- TiMoN (space group P3m1): PET-OMat-S (machine-learned potential) volume 12.3 Å³/atom
- half-Heusler ZrCoAs: GW (G0W0 from PBE) theoretical band gap 1.44 eV
- W2CSi (space group P-6m2): DFT (r2SCAN) elastic Debye temperature 523.7 K
- Ga2YN3 (space group I-4m2): PET-OMAD-S (machine-learned potential) shear modulus (Hill average) 32.04 GPa, Young's modulus (Hill average) 89.64 GPa, elastic constant C11 260.5 GPa, elastic constant C12 65.84 GPa, elastic constant C13 121.6 GPa, elastic constant C33 191.7 GPa
- MgAu (space group Pm-3m), on the lattice of MgPd: DFT (r2SCAN) density of states within about 0.2 eV of the Fermi level 0.236 states/eV per atom, mean Fermi velocity 13.84 10⁵ m/s, Drude plasma energy (mean over directions) 9.344 eV, resistivity times mean free path, ρλ (mean over directions) 8.387 10⁻¹⁶ Ω m²
- half-Heusler TiNiSb: DFT (LDA) formation energy -0.58 eV/atom
- Pd2CuIn (space group P-6m2): DFT (PBEsol) formation energy -0.13 eV/atom
- ZrSiC2 (space group P3m1), +1.2% uniaxial strain along [11-20]: HSE06@PBE theoretical smallest direct gap 1.690 eV